DFT results

We ran DFT (PBEsol) on the band of the bend of GeH bonded to Ge and two Si (4 modes per cell) at the reacting site after the step H* + H* → H2(g) (with one atom from each of two neighbouring top atoms that aren't dimerised (GeH-H and GeH-H); each site atom also has an outer H) on H-terminated Si(001)-(2×1) (2.4 nm² cell) (remark: the product may have lower forms) and found that its intensity-weighted band centre (harmonic) is 543 cm^-1. When a loss peak (mostly the antisymmetric Si-O stretch of O bonded to two Si) in the infrared difference spectrum (after less before, reacting groups only, field normal to the surface, 20 cm-1 line width) of the step O-H* + O-SiMe2(NMe2)* → (O)2SiMe2* + HNMe2 (earlier: SiMe2(NMe2)2 binds at O-H and loses NMe2 as HNMe2) on amorphous SiO2 with a surface OH density of 4.1 nm⁻² (1.5 nm² cell) is calculated with r2SCAN+rVV10 (remark: such values missed their lab check in r2SCAN+rVV10; one small patch, and a learned potential made the glass; the product may have lower forms), the ν̃_harm is 1066 cm^-1.